{"compound": "AlCo", "space_group": "Pm-3m", "system": "freestanding 1.2 nm (110) film, 6-atomic-layer slab, ordered O adsorption on the top side at a coverage of 8.9 × 10¹⁴ atoms/cm²", "method": "RPBE on rescaled PBEsol geometries", "remark": "not checked against measurements", "oxygen adsorption energy ΔE_ads per adatom (referenced to ½ O2, negative if favorable, without zero-point correction) [eV]": -2.99}
{"compound": "MoP", "space_group": "P-6m2", "system": "free-standing 1.75 nm thick (0001) film, 11 atomic layers, both faces Mo-terminated, with 5.5 O atoms/nm² adsorbed in an ordered layer on the top face", "method": "RPBE on rescaled r2SCAN geometries", "remark": "not checked against measurements", "oxygen adsorption energy ΔE_ads per adatom (referenced to ½ O2, negative if favorable, without zero-point correction) [eV]": -3.80}
{"compound": "Cu", "space_group": "Fm-3m", "system": "freestanding 1.24 nm (111) film, 6-atomic-layer slab, ordered O adsorption on the top side at a coverage of 9 × 10¹⁴ atoms/cm²", "method": "RPBE on rescaled r2SCAN geometries", "remark": "not checked against measurements", "oxygen adsorption energy ΔE_ads per adatom (referenced to ½ O2, negative if favorable, without zero-point correction) [eV]": -0.75}
{"compound": "Ir", "space_group": "Fm-3m", "system": "freestanding 1.78 nm (111) film, 8-atomic-layer slab, ordered O adsorption on the top side at a coverage of 7.8 × 10¹⁴ atoms/cm²", "method": "r²SCAN", "remark": "not checked against measurements", "oxygen adsorption energy ΔE_ads per adatom (referenced to ½ O2, negative if favorable, without zero-point correction) [eV]": -1.68}
{"compound": "CoSi2", "space_group": "Fm-3m", "system": "freestanding 1.23 nm (111) film, 12 atomic planes, both surfaces ending in Si 0.77 Å above the adjacent Co plane as cut, ordered O overlayer adsorbed on the upper surface at a coverage of 8.2 atoms nm⁻²", "method": "PBEsol on rescaled r2SCAN geometries", "remark": "not checked against measurements", "oxygen adsorption energy ΔE_ads per adatom (referenced to ½ O2, negative if favorable, without zero-point correction) [eV]": -2.55}
{"compound": "TiSi2", "space_group": "Fddd", "system": "freestanding 1.7 nm (001) film, thickness of 8 atomic layers, top surface covered by an ordered layer of adsorbed oxygen at 5.1 atoms nm⁻², lattice parameters ordered a < b < c", "method": "PBEsol on rescaled r2SCAN geometries", "remark": "not checked against measurements", "oxygen adsorption energy ΔE_ads per adatom (referenced to ½ O2, negative if favorable, without zero-point correction) [eV]": -3.60}
{"compound": "ScAl3", "space_group": "Pm-3m", "system": "freestanding 1.89 nm (111) film, 8-atomic-layer slab, ordered O adsorption on the top side at a coverage of 3.5 × 10¹⁴ atoms/cm²", "method": "RPBE on rescaled r2SCAN geometries", "remark": "not checked against measurements", "oxygen adsorption energy ΔE_ads per adatom (referenced to ½ O2, negative if favorable, without zero-point correction) [eV]": -4.23}
{"compound": "Al2Cu", "space_group": "I4/mcm", "system": "freestanding 1.84 nm (110) film, atomic layers: 17, termination: Al on both faces, as-cut spacing to next Al layer: 1.35 Å, adsorbate: ordered O on top face, coverage: 4.9 atoms/nm²", "method": "r²SCAN", "remark": "not checked against measurements", "oxygen adsorption energy ΔE_ads per adatom (referenced to ½ O2, negative if favorable, without zero-point correction) [eV]": -4.41}